First-principles data

## a-Se-Ge-Sb (31 at.% Ge and 16 at.% Sb, balance Se)
r²SCAN+rVV10 results
remark: a learned potential made the glass; its conductivities tend to be high
Cahill-Pohl minimum thermal conductivity at 300 K: 0.31 W/(m K)
Cahill-Pohl minimum thermal conductivity at high temperature: 0.32 W/(m K)
longitudinal speed of sound: 2.54 km/s
transverse speed of sound: 1.36 km/s

## amorphous Hf51Al26Ti23 oxide
r²SCAN+rVV10 results
remark: a learned potential made the glass
harmonic heat capacity (100 K): 0.140 J/(g K)
harmonic heat capacity (150 K): 0.218 J/(g K)
harmonic heat capacity (200 K): 0.283 J/(g K)
harmonic heat capacity (250 K): 0.333 J/(g K)
harmonic heat capacity (300 K): 0.370 J/(g K)
harmonic heat capacity (400 K): 0.420 J/(g K)

## amorphous Si54Na30Al16 oxide
r²SCAN+rVV10 results
remark: a learned potential made the glass
Cahill-Pohl minimum thermal conductivity at 300 K: 0.99 W/(m K)
Cahill-Pohl minimum thermal conductivity at high temperature: 1.1 W/(m K)
longitudinal speed of sound: 5.33 km/s
transverse speed of sound: 3.17 km/s

## a-Te-Se-P (26 at.% Se and 9 at.% P, balance Te)
r²SCAN with HSE06's shift results
remark: a learned potential made the glass; this method failed a lab check: Tauc gap, between like materials
calculated Tauc gap: 0.589 eV

## a-ZrSiO4, B_Si defect, mean value for the sites sampled
HSE06 hybrid DFT results
remark: this method missed its lab check; a learned potential made the glass
vertical level above valence band (charge 0 to -1): 3.11 eV
vertical level below conduction band (charge 0 to -1): 2.50 eV

## a-B0.663N0.337:H (11 at.% H, 1.821 g/cc)
r²SCAN+rVV10 results
remark: a learned potential made the glass
pressure: -0.9 GPa

## amorphous aluminum silicon oxide (Si/(Al+Si) = 0.47)
r²SCAN+rVV10 results
remark: a learned potential made the glass
mean Born charge (Al): 2.73 e
mean Born charge (O): -1.70 e
mean Born charge (Si): 3.18 e

## amorphous Al52Hf38Si10 oxynitride with 50% N
r²SCAN+rVV10 results
remark: a learned potential made the glass; this method failed its lab check; its conductivities tend to be low
Allen-Feldman thermal conductivity (600 K): 1.04 W/(m K)